First-principles data

Within PW6B95-D3(BJ)//ωB97X-D3(BJ), the gas-phase silylation reaction SiH2Cl2 + SiHCl3 → SiH2ClSiCl3 + HCl (remark: not checked against measurements) is found to have a ΔrH(298 K) of 94.3 kJ/mol.

the gas-phase reaction La(Me-amd)3 + H2O → La(OH)(Me-amd)2 + HMe-amd (Me-amd: N,N'-dimethylacetamidinato) was studied in PBE0-D3(BJ) (remark: not checked against measurements), where its ΔH_rxn at 298 K equals 7.7 kJ/mol and its reaction entropy at a temperature of 298 K and a pressure of 1 bar equals 20 J/(mol K).

the exchange reaction AlCl3(g) + AlH(CH3)2(g) → AlHCl2(g) + Al(CH3)2Cl(g) was studied in ωB97M-V//ωB97X-D3(BJ) (remark: not checked against measurements), where its ΔrH(298 K) equals -28.1 kJ/mol, its free enthalpy of reaction ΔrG at 100 °C and 1 bar equals -30.9 kJ/mol, its free enthalpy of reaction ΔrG at 200 °C and 1 bar equals -31.7 kJ/mol, its free enthalpy of reaction ΔrG at 300 °C and 1 bar equals -32.4 kJ/mol and its free enthalpy of reaction ΔrG at 400 °C and 1 bar equals -33.2 kJ/mol.

the gas-phase reaction WF6 + Si(CH3)(OSiH3)3 → W(CH3)F5 + SiF(OSiH3)3 (second reactant: a molecular model of a methyl; surface modeled: a low-k organosilicate) was studied in ωB97M-V//ωB97X-D3(BJ) (remark: not checked against measurements), where its ΔrH(298 K) equals 25.1 kJ/mol, its free enthalpy of reaction ΔrG at 100 °C and 1 bar equals 12.4 kJ/mol, its free enthalpy of reaction ΔrG at 200 °C and 1 bar equals 9.6 kJ/mol, its free enthalpy of reaction ΔrG at 300 °C and 1 bar equals 6.9 kJ/mol and its free enthalpy of reaction ΔrG at 400 °C and 1 bar equals 4.4 kJ/mol.

the gas-phase reaction AlEt2Cl → AlHEtCl + C2H4 was studied in ωB97M(2)//PBE0-D3(BJ) (remark: not checked against measurements), where its ΔH_rxn at 298 K equals 124.8 kJ/mol.

the gas-phase reaction Pb(NMe2)4 → PbH(NMe2)3 + MeN=CH2 was studied in ωB97M-V//PBE0-D3(BJ) (remark: not checked against measurements), where its ΔH_rxn at 298 K equals 65.9 kJ/mol, its ΔG (298 K, 1 bar) equals 10 kJ/mol, its ΔG (500 K, 1 bar) equals -30 kJ/mol and its ΔG (700 K, 1 bar) equals -70 kJ/mol.

Within CCSD(T)//PBE0-D3(BJ), the gas-phase reaction InH3 + NH3 → InH2(NH2) + H2 (remark: not checked against measurements) is found to have a ΔH_rxn at 298 K of -13.3 kJ/mol.

the gas-phase reaction AlBr2Cl → AlBr2 + Cl was studied in RPBE//PBE0-D3(BJ) (remark: not checked against measurements), where its ΔrH(298 K) equals 432.2 kJ/mol.